First-principles data

## vacant O site near the interface of SiO$_2$ on Si$_3$N$_4$, layer: amorphous SiO$_2$, distance from interface 1: 0.4 Å, bonded atoms: 2 Si
TASK results
remark: one site in one model; one charge is only metastable; not converged with the cell's size; the same calculation in HSE06 missed its lab check
trap energy E$_T$ − E$_V$ for the +2/+1 transition, with respect to the a-Si$_3$N$_4$ valence band: -0.26 eV
trap energy E$_T$ − E$_V$ for the +2/0 transition, with respect to the a-Si$_3$N$_4$ valence band: -0.58 eV